Calculated properties

Zn2Ag2La in I4/mmm | MACE-MPA-0 (machine-learned potential) | elastic constant C44 20.13 GPa | Poisson's ratio (Hill average) 0.394 | longitudinal speed of sound in a polycrystal 3.173 km/s | transverse speed of sound in a polycrystal 1.327 km/s | elastic Debye temperature 161.3 K
CoZr5Sb3 in P63/mcm, Ti_Zr (17-fold site), substitution level 1/20 | r2SCAN | lattice constant a 8.601 Å | lattice constant c 5.763 Å | mean distance from the doped site to its 2 nearest neighbours 2.434 Å | change in volume per atom -0.721 %
Rb2Li2SeTe in P4mm | r2SCAN | bulk modulus 22 GPa
half-Heusler SnPtSc(110) slab, 9.0 Å slab | r2SCAN | mean distance to the nearest neighbour 2.660 Å | distance between the film's outermost nuclei 6.830 Å | shortest distance between two atoms 2.608 Å
Nb3TaP4 in Cm, Zr_Ta (site 2 of 2), substitution level 1/4 | r2SCAN+SOC (remark: doubtful: it includes the strain energy of another functional's geometry) | substitution energy -0.38 eV
Zr2VTe6, sheet | PBEsol | density of states within about 0.4 eV of the Fermi level 0.567 states/eV per atom | spin polarisation near the Fermi level 34.88 % | largest spin moment on one atom 1.310 μB
VWFe2 in P4/mmm | r2SCAN (remark: doubtful: it includes the strain energy of another functional's geometry) | formation energy 0.20 eV/atom
L10 AlTi | SOGGA | density of states within about 0.4 eV of the Fermi level 0.905 states/eV per atom
Ta2WCu in P4/mmm, (110) surface, 9.2 Å film | r2SCAN+SOC | surface energy 2.66 J/m2
AlHf3C2 MAX phase, neutral Vac_C, supercell size: 36 atoms, reference: pure elements | r2SCAN | formation energy 3.25 eV
PdRu4Si5(110) slab in P4/mmm, 8.3 Å slab | HISS | computed band gap 0.00 eV
MoZr5Hf2C4N4 in Fmm2, dopants close together | r2SCAN | density of states within about 0.4 eV of the Fermi level 0.252 states/eV per atom
Rh3VY2 in R-3m | PET-OMAD-S (machine-learned potential) | elastic constant C44 28.55 GPa | highest zone-centre vibration of the computed cell 268.8 cm⁻¹ | Poisson's ratio (Hill average) 0.345 | longitudinal speed of sound in a polycrystal 4.956 km/s | transverse speed of sound in a polycrystal 2.409 km/s | elastic Debye temperature 312.4 K
YAuBi2 in P4/mmm, neutral Bi vacancy, 32-atom cell | HSE06 | density of states within about 0.4 eV of the Fermi level 0.383 states/eV per atom
Ga6P3AsSb2 in P3m1, neutral Ga vacancy (site 4 of 6), 36-atom cell | mBEEF (remark: doubtful: the moment doesn't fit the electron count, so bands are partly filled on this k-mesh) | net spin moment of the cell 1.75 μB | largest spin moment on one atom 0.233 μB
Al3InSb4(010) slab in Cm, 6.6 Å slab | LDA | electron affinity 4.78 eV
VTa2HfC3 in R3m, neutral Va_C (next to 6 Ta), supercell size: 28 atoms, reference: pure elements | MS1 (remark: doubtful: it includes the strain energy of another functional's geometry) | formation energy 0.07 eV
InN in F-43m, Pd_In, substitution level 1/16 | r2SCAN | computed gap between filled and empty levels 0.000 eV
ZnPtSr(100) slab in P4/nmm, 10.8 Å slab | vdW-DF-cx (remark: doubtful: it includes the strain energy of another functional's geometry) | surface energy 1.01 J/m2
RuRhAlSi in F-43m | vdW-DF-cx | density of states within about 0.4 eV of the Fermi level 0.345 states/eV per atom
SrCaPb4Sn2Te8 in I4/mmm | HSE06 | density 6.720 g/cm³ | mean distance to the nearest neighbour 3.210 Å | lattice constant a 6.487 Å | lattice constant c 26.01 Å | mean distance from Sr to its 6 nearest neighbours 3.284 Å | mean distance from Ca to its 6 nearest neighbours 3.241 Å
GaMn4Ge3 in R3, neutral Vac_Mn (next to 2 Ga, 5 Ge and 6 Mn), supercell size: 32 atoms, reference: pure elements | MACE-MPA-0 (machine-learned potential) | formation energy 0.85 eV
B5P2AsSb2 in C2, (100) surface, 7.7 Å film | HISS | computed smallest direct gap 0.971 eV
MnK2I3Cl3 in Fmm2 | r2SCAN (remark: doubtful: the cell and its end members may not have kept one structure) | energy of mixing from K2MnCl6 and K2MnI6 in the Fm-3m structure 18.59 meV/atom